- orthorhombic Ca$_{2}$Si: DFT (r2SCAN) theoretical density 2.18 g/cm³, decomposition energy (negative if stable) -43 meV per atom, atomisation energy per atom 3.49 eV atom⁻¹; vs experiment: density = 2.12 g/cm³ (X-ray)
- Ni$_{3}$Sb$_{2}$Se$_{2}$ (#164): DFT (r2SCAN) theoretical density 7.50 g/cm³, decomposition energy (negative if stable) 30 meV per atom, atomisation energy per atom 3.72 eV atom⁻¹, DOS at the Fermi level 0.29 per eV per atom
- Na$_{2}$PbZnO$_{4}$ (#82): r2SCAN+rVV10 theoretical density 5.64 g/cm³, decomposition energy (negative if stable) 128 meV per atom, atomisation energy per atom 3.75 eV atom⁻¹
- BaTa2V2O11 (R-3m): DFT (r2SCAN) theoretical density 5.13 g/cm³, decomposition energy (negative if stable) -21 meV per atom, atomisation energy per atom 6.65 eV atom⁻¹
- ZnAl (#166): DFT (r2SCAN) theoretical density 5.02 g/cm³, decomposition energy (negative if stable) 30 meV per atom, atomisation energy per atom 2.50 eV atom⁻¹, DOS at the Fermi level 0.29 per eV per atom
- NiGe$_{2}$Te$_{2}$Se$_{2}$ (#166): DFT (r2SCAN) theoretical density 6.11 g/cm³, atomisation energy per atom 3.34 eV atom⁻¹, DOS at the Fermi level 0.398 per eV per atom
- FeCoGa$_{2}$ (#225), spin-paired calculation: DFT (r2SCAN) theoretical density 9.14 g/cm³, atomisation energy per atom 3.77 eV atom⁻¹, DOS at the Fermi level 0.392 per eV per atom
- TiS3 (P21/m): vdW-DF-cx theoretical density 3.32 g/cm³, decomposition energy (negative if stable) -53 meV per atom; vs experiment: density = 3.22 g/cm³ (pycnometry)
- MgHfIr$_{2}$Sb$_{2}$ (#115): DFT (r2SCAN) theoretical density 11.08 g/cm³, decomposition energy (negative if stable) 37 meV per atom, atomisation energy per atom 5.29 eV atom⁻¹, DOS at the Fermi level 0.47 per eV per atom
- LaThAu (#62): r2SCAN+rVV10 theoretical density 10.76 g/cm³, decomposition energy (negative if stable) 94 meV per atom, atomisation energy per atom 5.31 eV atom⁻¹, DOS at the Fermi level 0.84 per eV per atom
- Lu$_{5}$Pt$_{3}$ (#193): DFT (r2SCAN) theoretical density 13.74 g/cm³, decomposition energy (negative if stable) 27 meV per atom, atomisation energy per atom 5.94 eV atom⁻¹, DOS at the Fermi level 0.77 per eV per atom
- Rb$_{2}$SiF$_{6}$ (#225): DFT (r2SCAN) theoretical density 3.51 g/cm³, decomposition energy (negative if stable) -85 meV per atom, atomisation energy per atom 4.69 eV atom⁻¹; vs experiment: density = 3.34 g/cm³
- Cs3InI4 (R3m), no spin: r2SCAN+rVV10 theoretical density 4.68 g/cm³, atomisation energy per atom 2.79 eV atom⁻¹
- Pb$_{3}$ZnW$_{3}$O$_{12}$(OH)$_{2}$ (#166): DFT (r2SCAN) theoretical density 8.42 g/cm³, decomposition energy (negative if stable) 78 meV per atom, atomisation energy per atom 5.24 eV atom⁻¹
- Na6MgCl8 (Fm-3m): r2SCAN+rVV10 theoretical density 2.19 g/cm³, decomposition energy (negative if stable) -1 meV per atom, atomisation energy per atom 3.44 eV atom⁻¹
- ordered Cd$_{0.25}$Zn$_{0.75}$Se (#215): DFT (r2SCAN) theoretical density 5.36 g/cm³, decomposition energy (negative if stable) 14 meV per atom, atomisation energy per atom 2.76 eV atom⁻¹
- NaLiPtSb (#216): r2SCAN+rVV10 theoretical density 8.30 g/cm³, DOS at the Fermi level 0.352 per eV per atom
- Ca2NdNi4 (R-3m): DFT (r2SCAN) theoretical density 4.94 g/cm³, decomposition energy (negative if stable) 2 meV per atom, DOS at the Fermi level 0.59 per eV per atom
- CeMgNi$_{4}$ (#216): r2SCAN+rVV10 theoretical density 7.95 g/cm³, decomposition energy (negative if stable) -49 meV per atom, atomisation energy per atom 4.62 eV atom⁻¹, DOS at the Fermi level 0.27 per eV per atom
- Rh$_{2}$In$_{2}$Sn (#164): DFT (r2SCAN) theoretical density 9.61 g/cm³, decomposition energy (negative if stable) -6 meV per atom, atomisation energy per atom 4.24 eV atom⁻¹, DOS at the Fermi level 0.42 per eV per atom
- Na$_{2}$TiCl$_{6}$ (#162): r2SCAN+rVV10 theoretical density 2.43 g/cm³, decomposition energy (negative if stable) 43 meV per atom, atomisation energy per atom 3.65 eV atom⁻¹
- MnGeTe$_{2}$ (#123): r2SCAN+rVV10 theoretical density 6.31 g/cm³, decomposition energy (negative if stable) 42 meV per atom, atomisation energy per atom 3.40 eV atom⁻¹
- TaW (#129): DFT-PBE theoretical density 17.75 g/cm³, decomposition energy (negative if stable) -16 meV per atom, atomisation energy per atom 8.34 eV atom⁻¹, DOS at the Fermi level 0.62 per eV per atom
- KLaZrO$_{4}$ (#113): DFT (r2SCAN) theoretical density 4.92 g/cm³, atomisation energy per atom 6.44 eV atom⁻¹